Simulation summary

Calculations on a single B adatom on bare WC(0001), ending in W with r2SCAN+rVV10 yield a distance to the nearest W atom (at its lowest site) of 2.07 Å, a height above the clean surface's outermost atom (at its lowest site) of 1.34 Å, a Bader charge (at its lowest site) of -0.70 e and a magnitude of its Hirshfeld spin moment (at its lowest site) of 0.00 μB.
With r2SCAN+rVV10, we obtain for Nb adatom at a close-packed W(110) step (remark: the slab's magnetism may be an artefact) a distance to the nearest W atom (at the step's foot) of 2.52 Å, a Bader charge (at the step's foot) of 0.47 e and a magnitude of its Hirshfeld spin moment (at the step's foot) of 0.00 μB.